Computed values

amorphous InGaZnO4 cooled from the melt at 3 K/ps, Zn atom (bonded to 4 O at 1.94 to 2.01 Å), defect-free, quenched sample 4 | r²SCAN with semicore states (remark: such values missed their lab check; a learned potential made the glass) | electric quadrupole interaction constant C_Q(⁶⁷Zn) 18.0 MHz